First-principles data

We ran r²SCAN+rVV10 on cesium actinium uranium selenide (Cs3AcU2Se6) [C2/m, no. 12] and found that its electrons per atom (filled shells, U 5f) is 3.2, its band centre from the valence band top (filled shells, U 5f) is -0.28 eV, its electrons per atom (filled shells, Se 4p) is 4.8 and its band centre from the valence band top (filled shells, Se 4p) is -3.25 eV.
When Cl6LiSbSn [P312, no. 149] is calculated with r²SCAN+rVV10, the electrons per atom (filled shells, Cl 3p) is 5.5 and the band centre from the valence band top (filled shells, Cl 3p) is -3.07 eV.
When YFeIr intermetallic [Imma, no. 74] is calculated with DFT (r2SCAN), the electrons per atom (filled shells, Y 4d) is 2.2, the band centre from the Fermi level (filled shells, Y 4d) is -2.52 eV, the electrons per atom (filled shells, Fe 3d) is 6.6, the band centre from the Fermi level (filled shells, Fe 3d) is -2.89 eV, the electrons per atom (filled shells, Ir 5d) is 8.1 and the band centre from the Fermi level (filled shells, Ir 5d) is -2.87 eV.
When GeO6Ti2 [Ibam, no. 72] is calculated with DFT (r2SCAN), the electrons per atom (filled shells, O 2p) is 4.9 and the band centre from the valence band top (filled shells, O 2p) is -1.72 eV.
We ran DFT (r2SCAN) on Ba3AlSn3 [C2/m] and found that its electrons per atom (filled shells, Ba 5p) is 6.0, its band centre from the Fermi level (filled shells, Ba 5p) is -14.17 eV, its electrons per atom (filled shells, Al 3p) is 2.3, its band centre from the Fermi level (filled shells, Al 3p) is -3.09 eV, its electrons per atom (filled shells, Sn 5s) is 1.6 and its band centre from the Fermi level (filled shells, Sn 5s) is -7.14 eV.
When TlY2AgS4 [Cmcm] is calculated with DFT (r2SCAN), the electrons per atom (filled shells, Tl 6s) is 1.9, the band centre from the valence band top (filled shells, Tl 6s) is -4.40 eV, the electrons per atom (filled shells, Tl 6p) is 0.9, the electrons per atom (filled shells, Ag 4d) is 9.7, the band centre from the valence band top (filled shells, Ag 4d) is -4.09 eV and the electrons per atom (filled shells, Y 4d) is 1.7.
We ran DFT (r2SCAN) on cesium copper selenide (CsCu2Se2) [I4/mmm, no. 139] and found that its electrons per atom (filled shells, Cs 5p) is 6.0, its band centre from the Fermi level (filled shells, Cs 5p) is -9.02 eV, its electrons per atom (filled shells, Cu 3d) is 9.7, its band centre from the Fermi level (filled shells, Cu 3d) is -2.26 eV, its electrons per atom (filled shells, Se 4p) is 5.0 and its band centre from the Fermi level (filled shells, Se 4p) is -3.09 eV.
When C6CoN6Pr [P63/mmc, no. 194] is calculated with DFT (r2SCAN), the electrons per atom (filled shells, N 2p) is 3.6 and the band centre from the valence band top (filled shells, N 2p) is -2.15 eV.
We ran DFT (r2SCAN) on BaAg6In12 intermetallic [R-3m, no. 166] and found that its electrons per atom (filled shells, In 5p) is 2.1 and its band centre from the Fermi level (filled shells, In 5p) is -3.28 eV.
When Sc2Rh2GaAl3 intermetallic [Cm, no. 8] is calculated with DFT (r2SCAN), the electrons per atom (filled shells, Sc 3d) is 1.7, the band centre from the Fermi level (filled shells, Sc 3d) is -2.08 eV, the electrons per atom (filled shells, Rh 4d) is 8.5, the band centre from the Fermi level (filled shells, Rh 4d) is -2.89 eV, the electrons per atom (filled shells, Ga 4s) is 1.1 and the band centre from the Fermi level (filled shells, Ga 4s) is -6.91 eV.
When TaRhGa intermetallic [P-62m, no. 189] is calculated with DFT (r2SCAN), the electrons per atom (filled shells, Ga 4p) is 2.4 and the band centre from the Fermi level (filled shells, Ga 4p) is -3.80 eV.
We ran DFT (r2SCAN) on ScCuGe [P-62m] and found that its electrons per atom (filled shells, Sc 3d) is 1.9, its band centre from the Fermi level (filled shells, Sc 3d) is -2.33 eV, its electrons per atom (filled shells, Cu 3d) is 9.7, its band centre from the Fermi level (filled shells, Cu 3d) is -3.46 eV, its electrons per atom (filled shells, Ge 4s) is 1.4 and its band centre from the Fermi level (filled shells, Ge 4s) is -9.25 eV.